Compound  Symmetry  Method  Calculated band gap [eV]  experimental value
Hf₁₁Ge₂N₁₀  P3̄m1  r2SCAN meta-GGA  0.00  -
Ag7ZnMnGa7O8S8  P1  HSE06 hybrid DFT  1.78  -
Zn₃Te₂Se  Cc  HSE06 hybrid DFT  2.23  -
Sc₂Te₂Se  Imm2  r2SCAN+rVV10  0.44  -
K₂MgGeS₄  Fddd  HSE06 hybrid DFT  3.97  -
BaLaCuTe₃  Pnma  r2SCAN meta-GGA  1.05  -
TaGe2  P6222  HSE06 hybrid DFT  0.00  band gap 0 eV (C40, a metal, no gap)
RbGa2Ge  I4/mmm  r2SCAN+rVV10  0.48  -
HgCd3In5Ga3S16  R3m  r2SCAN meta-GGA  1.45  -
LiTeOF₅  P1̄  HSE06 hybrid DFT  5.47  -
In(CN2)F  Cmmm  HSE06 hybrid DFT  2.23  -
CsPt2Ga  I-42d  HSE06 with spin-orbit coupling  0.00  -
Al8B4C3  R-3c  HSE06 hybrid DFT  0.92  -
RbSr₅Cr₈P₈  Amm2  r2SCAN+rVV10  0.00  -
CaPbAlTaO6  R3  r2SCAN meta-GGA  3.75  -
Gd3BiO6  C2/m  HSE06 hybrid DFT  2.83  -